First-principles data

Task: estimate the ωB97M-V/SMD//B3LYP-D4 result for the intermediate in aqueous H2SO5 oxidation of the Ge-Si bond in the Ge(OH)3-SiH3 SiGe cluster model (3 further explicit waters, etchant at 1 mol/L, its parts already together, multistep oxidation; at this point: with the bond broken and nothing in its place).
Answer: charge of the central Ge in Knizia's intrinsic atomic orbital scheme 0.92 e and IAO atomic charge on the departing Si atom 1.00 e

Q: What does ωB97M-V/SMD//B3LYP-D4 give for IM2 (aqueous Ge–Si cleavage by HF2⁻, Ge(SiH3)(OH)F-SiH3 cluster model of SiGe) (3 further explicit waters, etchant at 1 mol/L, associative path; at this point: with the bond broken and a new group on the center)?
A: The charge of the central Ge in Knizia's intrinsic atomic orbital scheme is 1.41 e and the IAO atomic charge on the departing Si atom is -0.27 e.